First-principles data

the gas-phase reaction Al(CH3CH(CH2)CH3)2(Me-amd) → Al(CH3CH(CH2)CH2)(Me-amd) + CH3CH(CH3)CH3 (Me-amd: N,N'-dimethylacetamidinate) was studied in CCSD(T)//PBE0-D3(BJ) (remark: the same calculation in ωB97M-V missed its lab check on main-group barriers), where its enthalpy of activation at 298 K for a single step equals 246.0 kJ mol⁻¹. Within DFT-r2SCAN, the 48 Zn atoms in a-InZnO (In:Zn = 1:2) (quenched structure 2, no defects) (remark: not checked against measurements; a learned potential made the glass) is found to have a site-to-site standard deviation of the initial-state zinc 1s core-level shift of 0.33 eV, a lowest initial-state Zn 1s BE shift relative to the site average of -0.74 eV and a highest Zn 1s binding energy shift from the atoms' average in the initial-state approximation of 0.77 eV. Within r2SCAN+rVV10, the reaction Si-O + H2O → Si-OH + H-O of one molecule with one Si-O bond in amorphous Al2SiO5 (mean over 3 typical bonds) (remark: barely checked against measurements; a learned potential made the glass; probably about 0.2 eV too low, to judge by coupled cluster on molecules; the search is unsure in glasses with a metal; at some sites the attacked bond doesn't fully break; at some sites a higher saddle may lie on the way) is found to have an E(TS) − E(free molecule) − E(empty glass) of 1.32 eV. Within HSE06 on r2SCAN geometries, an O atom (bonded to 3 In and 1 Ga at 1.89 to 2.40 Å) in amorphous In-Ga-Zn oxide (In:Ga:Zn = 4:1:1) (defect-free, quenched sample 4) (remark: such values missed their lab check; a learned potential made the glass) is found to have a ¹⁷O quadrupolar coupling constant C_Q of -1.77 MHz.